Simulation summary

1. amorphous SiO₂ with 4.1 OH/nm², band of the Hf-N stretch of N bonded to two C and Hf (mixed with the rock of CH3 bonded to C; the higher in wavenumber of 2 such; one mode per cell) at the reacting site before the step O-H* + (O)2Hf(NEtMe)2* → (O)3Hf(NEtMe)* + HNEtMe (earlier: Hf(NEtMe)4 binds at O-H and loses NEtMe as HNEtMe, then the grafted group loses NEtMe as HNEtMe to another O-H), lateral cell size 1.5 nm²: GGA-PBEsol (remark: not checked against measurements; one small patch, and a learned potential made the glass; rough, from few k-points) sum of the two in-plane components of the infrared intensity per cell 130 km/mol